First-principles data

We ran r2SCAN+SOC on Bi2 Ce1 Li3 in P-3m1 (ε_biax = +0.75% in the (10-10) plane) and found that its magnetization M is 0.17 μB/atom.